First-principles data

shorted capacitor of wurtzite Al0.67Sc0.33N (0001) on Pt(111) and under Nb-ended NbN(111), 8 cation planes thick, ordered alloy with zigzag chains of the rarer cation, fcc Pt and rock-salt NbN strained to fit the film, abrupt single-domain model, polarized away from the top interface; LDA on r2SCAN+rVV10 geometries (remark: not checked against measurements; the top electrode is strained by up to 5.0%); out-of-plane electric field in the film (negative if it opposes the polarization): 5.1 MV/cm